First-principles data

- bare Pt(111), ordered monolayer of the thiol C4H10S (R-SH → RS* + ½ H2, R = butyl), 4.28 molecules per nm², 2 per cell: optB88-vdW on rev-vdW-DF2 geometries (remark: not checked against measurements) monolayer formation energy per molecule from the uncoated substrate and the vapor (negative values favorable) -1.82 eV
- bare W(110) substrate, ordered monolayer of the alcohol C4H10O (R-OH → RO* + ½ H2, R = butyl), 1-molecule cell, 3.54 molecules/nm²: rev-vdW-DF2 (remark: not checked against measurements) monolayer formation energy per molecule from the uncoated substrate and the vapor (negative values favorable) -1.89 eV, area-normalised energy of reaction between the uncoated substrate and the vapour (negative when exothermic) -6.7 eV/nm², work function of the bare surface 5.09 eV
- α-cristobalite SiO₂(101) surface with 4.9 single silanol groups per nm², ordered monolayer of the silanetriol C12H28O3Si (O-H* + R-Si(OH)3 → O-Si(OH)2R* + H2O, R = dodecyl), 1-molecule cell, 2.45 molecules/nm²: rev-vdW-DF2 (remark: not checked against measurements; the silanes aren't cross-linked) monolayer formation energy per molecule from the uncoated substrate and the vapor (negative values favorable) -1.56 eV, area-normalised energy of reaction between the uncoated substrate and the vapour (negative when exothermic) -3.8 eV/nm²
- bare Cu(100), ordered monolayer of the phosphonic acid C12H27O3P (R-PO(OH)2 → RPO3H* + ½ H2, R = dodecyl), 3.94 molecules per nm², 1 per cell: rev-vdW-DF2 (remark: not checked against measurements) monolayer formation energy per molecule from the uncoated substrate and the vapor (negative values favorable) -2.52 eV, area-normalised energy of reaction between the uncoated substrate and the vapour (negative when exothermic) -9.9 eV/nm², work function of the bare surface 4.84 eV